## Ni$_{2}$PTe$_{2}$ [P6$_{3}$/mmc, hexagonal]
r2SCAN+D3(BJ) results
length of lattice vector a: 3.588 Å
cell length c: 17.31 Å

## Ti$_{2}$Te [I4/mmm, tetragonal], neutral $\mathrm{V_{Te}}$ center, supercell of 27 atoms
PBEsol results
near-Fermi-level density of states (DOS, window half-width ≈ 0.4 eV): 1.091 states/eV per atom

## MnAu4Al2 [I4/mmm], Mg substituting for Mn, 1 in 4
WC results
remark: doubtful: it includes the strain energy of another functional's geometry
energy of substitution: -0.67 eV

## CuPdHf (110) [I4mm, tetragonal], 14.3-Å-thick slab
BEEF-vdW results
computed E$_{gap}$: 0.00 eV

## Ba3LaFe2O9 [P-3m1], neutral Ba vacancy (9-fold site), 30-atom cell
LDA+U results
near-Fermi-level density of states (DOS, window half-width ≈ 0.4 eV): 0.363 states/eV per atom
spin polarisation near the Fermi level: 17.97 %
M$_{tot}$ per cell: 12.32 μ_B
maximum spin magnetic moment on a single atom: 2.928 μ_B

## Mn$_{3}$NaO$_{6}$ [C2/m, monoclinic]
SCAN+rVV10 results
remark: doubtful: it includes the strain energy of another functional's geometry
formation enthalpy: -2.16 eV/atom

## Ag$_{3}$MnSe$_{4}$ (100) [I-42m, tetragonal], 5.8-Å-thick slab
HSE06 results
maximum spin magnetic moment on a single atom: 3.622 μ_B

## Tl$_{9}$Pd$_{13}$ [P-3m1, trigonal], neutral $\mathrm{V_{Pd}}$ center (site 4 of 4), 44-site supercell, μ_Tl at the Tl-rich limit
LDA results
remark: doubtful: it includes the strain energy of another functional's geometry
formation enthalpy: 0.34 eV

## ZrSc$_{2}$Mg [P4/mmm, tetragonal], $\mathrm{Hf_{Zr}}$ center, 1 out of 8
r2SCAN results
energy of substitution: 0.07 eV

## CdZnO2 [Pna21], (100) surface, 8.8 Å film
HISS results
conduction band minimum below the vacuum level: 4.14 eV

## ordered Sr$_{0.75}$Ca$_{0.25}$O [Pm-3m, cubic], neutral $\mathrm{Ca_{Sr}}$ center, 32-atom supercell, referenced to the pure elements
PBEsol results
formation enthalpy: -0.38 eV

## Ga$_{2}$SiS (110) [I-42d, tetragonal], 7.8-Å-thick slab
BEEF-vdW results
remark: doubtful: it includes the strain energy of another functional's geometry
E$_{surf}$: 0.66 J m⁻²